Computed values

| crystal | space group | system | method | remark | E_surf [J m-2] |
|---|---|---|---|---|---|
| (100) monoclinic Al2GaNa4Si3O12I surface | Cc, monoclinic | - | DFT (r2SCAN) | perhaps lowered by a distortion | 1.07 |
| Zr3RhO | Cmcm | (130) surface | r2SCAN+rVV10 | - | 1.93 |
| (103) orthorhombic Ti6ON2 surface | Pnnm, orthorhombic | - | DFT (r2SCAN) | - | 2.49 |
| (111) tetragonal Al2ZnHf surface | P4/mmm, tetragonal | - | DFT (r2SCAN) | - | 1.66 |
| (211) cubic zirconium monogermanide surface | Pm-3m, cubic | - | DFT (r2SCAN) | - | 0.32 |
| Ca3MgSe4 | P4/mmm | (111) surface | DFT (r2SCAN) | - | 0.51 |
| Ba3NiO4 | R3c | (11-20) surface | DFT (r2SCAN) | - | 0.76 |
| (010) monoclinic Sr2SiS4 surface | P2_1, monoclinic | - | r2SCAN+rVV10 | - | 0.52 |
| Bi12GeO20 | I23 | (110) surface | DFT (r2SCAN) | perhaps lowered by a distortion | 0.81 |
| Sc2CuGa3 | Pmm2 | (110) surface | DFT (r2SCAN) | - | 1.29 |
| (11-1) monoclinic B8O surface | Cm, monoclinic | - | DFT (r2SCAN) | may be polar | 2.70 |
| (110) orthorhombic PbTlLiO4 surface | Imma, orthorhombic | - | DFT (r2SCAN) | may be polar | 0.83 |
| YAuIn2 | I4/mmm | (101) surface | DFT (r2SCAN) | - | 0.99 |
| (131) orthorhombic CuSc3O surface | Cmcm, orthorhombic | - | DFT (r2SCAN) | - | 1.43 |
| (10-10) rhombohedral RuCa4O6 surface | R-3c, rhombohedral | - | DFT (r2SCAN) | - | 1.24 |
| (130) orthorhombic AlCo6Mn5 surface | Cmmm, orthorhombic | - | DFT (r2SCAN) | - | 2.25 |